* cubic Y2O3, Ca–Hf complex (Ca(Y)–Hf(Y)), charge +1, spin 1/2, on the Y site with 6 O at a mean 2.28 Å and the Y site with 6 O at a mean 2.28 Å, about C1 symmetry, nucleus: Y with 6 O at 2.17 to 2.53 Å, 2.53 Å from the atom with the most spin: PBEsol on HSE06 geometries spin density integrated over the atom's Voronoi cell -0.002 electrons
* 3C-SiC (space group F-43m), P–H complex (P(Si)–H(i)), 3C polytype, charge +1, spin 1/2, about C3v symmetry, nucleus: P with 1 H at 1.72 Å and 3 C at 1.77 Å, part of the defect and with the most spin: HSE06 (remark: this charge is never the stable one) spin density integrated over the atom's Voronoi cell 0.376 electrons, s-orbital spin population in the atom's PAW sphere 0.022 electrons, integrated p spin density inside the atomic PAW sphere 0.264 electrons, d-orbital spin population in the atom's PAW sphere 0.007 electrons
* zinc-blende GaAs (space group F-43m), Ga on As's site next to interstitial H, charge 0, spin 1/2, about Cs symmetry, nucleus: Ga with 1 H at 1.69 Å and 3 Ga at 2.37 to 2.57 Å, part of the defect and with the most spin: PBEsol on HSE06 geometries spin density integrated over the atom's Voronoi cell 0.165 electrons
* diamond cubic Si (space group Fd-3m), In–Te complex (In(Si)–Te(Si)), charge 0, spin 1/2, about C3v symmetry, nucleus: Te with 3 Si at 2.60 to 2.61 Å and 1 In at 2.85 Å, part of the defect, 2.6 Å from the atom with the most spin: PBEsol on HSE06 geometries (remark: the cell is far too small for this state) spin density integrated over the atom's Voronoi cell 0.026 electrons